First-principles data

monoclinic C₈H₂F₄O₄ (space group C2/m), at a pressure of 4.5 GPa by DFT-LDA => reciprocal of the direction-averaged inverse hole effective mass 4.061 m0
hexagonal CHF₃ (space group P6₃), at a pressure of 3 GPa by r2SCAN+D3(BJ) (remark: doubtful) => reciprocal of the direction-averaged inverse hole effective mass 7.757 m0
triclinic C₉H₁₁ClN₂O (space group P1̄), at a pressure of 1.5 GPa by optB88-vdW (remark: doubtful) => reciprocal of the direction-averaged inverse hole effective mass 1.729 m0
triclinic C₂₀H₁₄N₄ (space group P1̄), at a pressure of 3 GPa by rVV10 => reciprocal of the direction-averaged inverse hole effective mass 1.570 m0
monoclinic ordered Ga₀.₅Al₀.₅N (space group Cm), (100)-plane biaxial strain: +1.5%, cell clamped out of plane by GGA-PBEsol => reciprocal of the direction-averaged inverse hole effective mass 0.525 m0, strain energy Es 7.145 meV/atom, ⟨σ∥⟩ (tension positive) 6.908 GPa
tetragonal K₄SnPb₃Br₁₂ (space group I4/m) by GGA-PBEsol => reciprocal of the direction-averaged inverse hole effective mass 0.195 m0
orthorhombic Zr₃Pt₂NiSi₃ (space group Imm2), fixed Ti₃Pt₂NiSi₃ cell by TASK => reciprocal of the direction-averaged inverse hole effective mass 1.001 m0
tetragonal Hf₂SnGeO₈ (space group I4̄m2), shear strain of +0.75% between the [110] and [001] directions by r²SCAN (remark: doubtful) => reciprocal of the direction-averaged inverse hole effective mass 1.556 m0
monoclinic GaB₃NPAs₂ (space group Cm) by PBEsol+D3(BJ) => reciprocal of the direction-averaged inverse hole effective mass 0.281 m0
monoclinic XeC₂O₄F₂ (space group C2/m), at a pressure of 6 GPa by HSE06+D3(BJ) (remark: doubtful) => reciprocal of the direction-averaged inverse hole effective mass 2.659 m0
YInCl6 (space group C2/c) by r2SCAN+rVV10 (remark: doubtful) => reciprocal of the direction-averaged inverse hole effective mass 1.571 m0
zinc-blende BeSe (space group F-43m), -3% biaxial strain in the (111) plane by WC => reciprocal of the direction-averaged inverse hole effective mass 0.346 m0, strain energy Es 19.32 meV/atom, ⟨σ∥⟩ (tension positive) -6.391 GPa
monoclinic Ag₃InP₂O₈ (space group C2/m), -1.5% biaxial strain parallel to (001) by AK13 => reciprocal of the direction-averaged inverse hole effective mass 3.272 m0
trigonal Ga₂SiGeO₆ (space group P31m), at a pressure of 3 GPa by r²SCAN => reciprocal of the direction-averaged inverse hole effective mass 1.003 m0
rhombohedral KSbSeTe (space group R3m) by GGA-PBEsol (remark: doubtful) => reciprocal of the direction-averaged inverse hole effective mass 1.089 m0
monoclinic K₂SrCd₂Te₄ (space group C2/m) by mBJ (remark: doubtful) => reciprocal of the direction-averaged inverse hole effective mass 0.836 m0
triclinic NaCuI₆ (space group P1̄) by r2SCAN+SOC => reciprocal of the direction-averaged inverse hole effective mass 1.596 m0
rhombohedral Si₆H₁₂N₃OP (space group R3m) by r2SCAN+D3(BJ) (remark: doubtful) => reciprocal of the direction-averaged inverse hole effective mass 7.538 m0
InGeS3 (space group P-31m) by PBEsol+D3(BJ) => reciprocal of the direction-averaged inverse hole effective mass 0.689 m0
wolframite-type MgWO₄ (space group P2/c) by GGA-PBEsol (remark: doubtful) => reciprocal of the direction-averaged inverse hole effective mass 2.444 m0
demicheleite-(Cl) (BiSCl) by rev-vdW-DF2 => reciprocal of the direction-averaged inverse hole effective mass 0.758 m0
MgCdZn4O6 (space group P3m1) by TASK => reciprocal of the direction-averaged inverse hole effective mass 1.093 m0
orthorhombic CFN (space group Pmmn) by optB88-vdW => reciprocal of the direction-averaged inverse hole effective mass 2.522 m0
SiGeO4 (space group I-4) by LMBJ (remark: doubtful) => reciprocal of the direction-averaged inverse hole effective mass 6.789 m0